Simulation summary

With SCAN, we obtain for the (010) surface of baddeleyite-type TiO2 (P21/c) (4.9 Å film) (remark: doubtful: it includes the strain energy of another functional's geometry) a surface energy of 2.0 J/m². Measurements on TiO2 (rutile, P42/mnm) find a mean surface energy of 2.2 J/m² (surface enthalpy). With r2SCAN, we obtain for Cd on the Ga site (Cd_Ga) (site 2 of 2) in InGa4Te7 (Pmn2_1, no. 31) (1/8 substitution) a lattice constant a of 17.43 Å, a lattice constant b of 7.005 Å, a lattice constant c of 6.988 Å, a mean distance from the doped site to its 4 nearest neighbours of 2.850 Å and a change in volume per atom of 2.043 %.